First-principles data

DD-PBE0 on r2SCAN geometries gives interstitial Ru in organosilicate glass (SiCOH) with a CH3/Si ratio of 2/3 (averaged over the lowest-energy site in each cell) (remark: not checked against measurements; the glass is a bond-switching model) an E(2+/+) - E_VBM of 3.29 eV, an E(+/0) - E_VBM of 6.14 eV and an E(0/-) - E_VBM of 7.21 eV.
DD-RSH-CAM gives a Ru interstitial in anatase O2Ti (I41/amd, #141) (remark: a lower state may be missing; less sure for a partly filled d or f shell; this method missed its lab check) an E(3+/2+) - E_VBM of 3.10 eV, an E_CBM - E(3+/2+) of 1.56 eV, an E(2+/0) - E_VBM of 4.39 eV and an E_CBM - E(2+/0) of 0.27 eV.
hybrid DFT (HSE06) predicts that an As interstitial in monoclinic HfO2 (P21/c, #14) (remark: a lower state may be missing; the host's gap may be too narrow; this method missed its lab check) has an E(3+/+) - E_VBM of 3.02 eV, an E_CBM - E(3+/+) of 2.67 eV, an E(+/-) - E_VBM of 4.18 eV, an E_CBM - E(+/-) of 1.51 eV, an E(-/3-) - E_VBM of 4.40 eV and an E_CBM - E(-/3-) of 1.28 eV.
hybrid DFT (HSE06) gives Si on an inner site of N in free-standing monolayer MoSi2N4 (remark: depends on the cell's size; the same atoms are lower as another defect; such values missed their lab check) an E(+/0) - E_VBM of -0.30 eV, an E_CBM - E(+/0) of 2.58 eV and a vacuum-aligned ε(+1/0) of -6.10 eV.
rev-vdW-DF2 gives free-standing pentagonal PdSe2 ML with Ir on one Pd site (remark: such values missed their lab check) an E(+/0) - E_VBM of -0.30 eV, an E_CBM - E(+/0) of 1.70 eV, a vacuum-aligned ε(+1/0) of -5.90 eV, an E(0/-) - E_VBM of 0.82 eV, an E_CBM - E(0/-) of 0.57 eV and a vacuum-aligned ε(0/-1) of -4.78 eV.
HISS predicts that the Ge–vacancy pair in C (Fd-3m, #227) (spin magnetic moments of 1 and 0 μB in charge states -1 and -2, respectively) (remark: this method missed its lab check) has an E(-/2-) - E_VBM of 2.99 eV and an E_CBM - E(-/2-) of 3.03 eV.
HISS gives Cd on Si's site in alpha-quartz SiO2 (P3221) (net spin 0 μB at charge 0 and 1 μB at charge -1) (remark: it has rearranged away from the named sites; this method missed its lab check) an E(0/-) - E_VBM of 3.42 eV and an E_CBM - E(0/-) of 5.56 eV.
HISS predicts that a complex of a H interstitial and a C interstitial in c-Si (spin magnetic moments of 0 and 1 μB in charge states +1 and 0, respectively) (remark: this method missed its lab check) has an E(+/0) - E_VBM of 0.76 eV and an E_CBM - E(+/0) of 0.66 eV.
r2SCAN+rVV10 with HSE06 band edges predicts that a Pt-on-W substitution in 2H-Se2W (remark: spin-orbit coupling matters here, and is left out; less sure for a partly filled d or f shell; a charge may not be stable) has an E(-/2-) - E_VBM of 1.36 eV and an E_CBM - E(-/2-) of 0.14 eV.
G0W0 from r2SCAN + r2SCAN relaxation energies predicts that a Mo interstitial in α-quartz GeO2 (P3121, #152) (remark: a lower state may be missing; less sure for a partly filled d or f shell; an unsure finite-size correction; the carriers may be the host's own; a charge may not be stable; the host's gap may be too narrow; not converged with the cell's size; not checked against measurements) has an E(6+/5+) - E_VBM of 0.84 eV.
rev-vdW-DF2 predicts that Si adatom on free-standing monolayer 2H-MoSe2 (remark: such values missed their lab check) has an E(2+/+) - E_VBM of 0.03 eV, an E_CBM - E(2+/+) of 1.46 eV and a vacuum-aligned ε(+2/+1) of -5.50 eV.
DD-RSH-CAM predicts that a C-on-Ge substitution in cristobalite-like GeSe2 (I-42d, #122) (remark: the carriers may be the host's own) has an E(0/2-) - E_VBM of 2.41 eV and an E_CBM - E(0/2-) of 0.47 eV.
hybrid DFT (HSE06) gives a Co interstitial in t-O2Zr (remark: a lower state may be missing; less sure for a partly filled d or f shell; the host's gap may be too narrow; this method missed its lab check) an E(2+/+) - E_VBM of 3.35 eV and an E_CBM - E(2+/+) of 2.39 eV.
rev-vdW-DF2 predicts that C_Se in free-standing puckered monolayer GeSe (remark: such values missed their lab check) has an E(0/-) - E_VBM of 0.54 eV, an E_CBM - E(0/-) of 0.65 eV, a vacuum-aligned ε(0/-1) of -4.17 eV, an E(-/2-) - E_VBM of 1.12 eV, an E_CBM - E(-/2-) of 0.07 eV and a vacuum-aligned ε(-1/-2) of -3.59 eV.
DD-RSH-CAM + a hydrogenic model with r2SCAN's band mass predicts that a F-on-O substitution in cubic In2O3 (remark: the host's gap may be too wide; this method missed its lab check) has an E(+/0) - E_VBM of 3.65 eV and an E_CBM - E(+/0) of 0.03 eV.
hybrid DFT (HSE06) predicts that interstitial Cr in tetragonal PbTiO3 (P4mm) (remark: a lower state may be missing; a less sure level; less sure for a partly filled d or f shell; a charge may not be stable; an unsure finite-size correction; the host's gap is unsure; this method missed its lab check) has an E(6+/3+) - E_VBM of 0.19 eV and an E_CBM - E(6+/3+) of 2.96 eV.